A (112̄0) slab of Cd₂AsCl (space group No. 156) (t_film = 6.7 Å) was studied in DFT (PBE), where its average nearest-neighbor distance ⟨dNN⟩ equals 2.593 Å, its slab thickness between the outermost nuclei equals 5.162 Å and its shortest interatomic distance d_min equals 2.540 Å.